1. ordered AlTe0.25Se0.5S0.25 [P3m1, no. 156]: PBE+D3(BJ) bulk modulus 30 GPa
2. TiNbAl6 [Cmmm, no. 65]: PET-OMat-S (machine-learned potential) bulk modulus 115 GPa
3. Ru4SnSi3 [R3]: MACE-MPA-0 (machine-learned potential) bulk modulus 163 GPa
4. B8N7P [Cm]: PET-MAD-S 1.6 (machine-learned potential) bulk modulus 327 GPa
5. ordered Sc0.5Al0.5N [R-3m, no. 166], on the lattice of InAlN2: PBEsol bulk modulus 175 GPa
6. GaBPSb [R3m, no. 160]: PET-OMAD-S (machine-learned potential) bulk modulus 87 GPa
7. ZrCr2N3 [I4/mmm, no. 139]: PET-OMat-S (machine-learned potential) (remark: not the ground state) bulk modulus 172 GPa
8. Si6GeSn5 [Cm, no. 8]: LDA bulk modulus 58 GPa
9. Laves phase KBi2: MACE-MPA-0 (machine-learned potential) bulk modulus 26 GPa
10. L12 Ni3Ge: PBEsol bulk modulus 221 GPa
11. Ti3IrSi4 [Pm, no. 6]: MACE-MPA-0 (machine-learned potential) bulk modulus 142 GPa
12. VCr2N3 [P-6m2, no. 187]: SevenNet-0 (machine-learned potential) bulk modulus 358 GPa
13. TaAg3 [Pm-3m, no. 221]: MACE-MPA-0 (machine-learned potential) bulk modulus 116 GPa
14. In4AsPN2 [P-42m, no. 111]: PET-OMAD-S (machine-learned potential) bulk modulus 84 GPa
15. CsAuC2N2 [R-3, no. 148]: SevenNet-0 (machine-learned potential) bulk modulus 12 GPa
16. ordered Rb0.5Li0.5H [P4/mmm, no. 123]: PET-OMAD-S (machine-learned potential) bulk modulus 17 GPa